{"formula": "amorphous form of InGaZnO4", "case": "O atom (bonded to 2 In, 1 Ga and 1 Zn; 3.72 Å from the defect) at an O vacancy (charge +2; the missing O was bonded to 1 In and 3 Zn; nearest metals Zn at 2.2 Å, In at 2.2 Å, Zn at 2.4 Å, Zn at 2.5 Å and Zn at 3.3 Å)", "xc": "DFT (r2SCAN)", "remark": "such values missed their lab check; a learned potential made the glass", "¹⁷O C_Q [MHz]": 3.08, "asymmetry parameter of the nuclear quadrupole interaction": 0.55}